| Compound | Space group | System | Method | Result |
|---|---|---|---|---|
| wurtz-stannite Ag2CdSiS4 | - | +1.6% biaxial strain in the (010) plane, other dimensions held | PET-OMAD-S+D3(BJ) (machine-learned potential) | elastic strain energy 4.592 meV per atom; average in-plane normal stress (+ tensile, − compressive) 2.174 GPa |
| ordered Sc0.25Ga0.5Al0.25N | P3m1 | -1.5% biaxial strain in the (0001) plane | LDA | elastic strain energy 6.296 meV per atom; average in-plane normal stress (+ tensile, − compressive) -5.798 GPa |
| CsSrH2F | P4/mmm | +1% biaxial strain in the (001) plane | r2SCAN | elastic strain energy 0.702 meV per atom; average in-plane normal stress (+ tensile, − compressive) 0.490 GPa |
| ordered HfS0.6SeTe0.4 | P3m1 | +4.5% biaxial strain in the (0001) plane | rVV10 | elastic strain energy 35.13 meV per atom; average in-plane normal stress (+ tensile, − compressive) 4.631 GPa |
| ordered Sn0.25Si0.75 | P-3m1 | +4.5% uniaxial strain along [0001], other dimensions held | MS0 | elastic strain energy 24.68 meV per atom; axial stress under uniaxial loading (tensile positive) 7.604 GPa |
| ZrTi3Te8 | R-3m | -0.5% uniaxial strain along [1-100] | rVV10 | elastic strain energy 0.071 meV per atom; axial stress under uniaxial loading (tensile positive) -0.285 GPa |
| coesite (silica) | - | -1.2% biaxial strain in the (100) plane | non-SCC DFTB (tight binding) | elastic strain energy 1.747 meV per atom; average in-plane normal stress (+ tensile, − compressive) -2.087 GPa |
| WMo3Se8 | P-6m2 | -0.75% uniaxial strain along [11-20] | r2SCAN+rVV10 | elastic strain energy 0.659 meV per atom; axial stress under uniaxial loading (tensile positive) -1.375 GPa |